DFT-PBEsol predicts that NbMo (space group Cmm2, No. 35) ((001) in-plane biaxial strain of -1.5%, no out-of-plane cell relaxation) has a computed electronic band gap of 0.00 eV.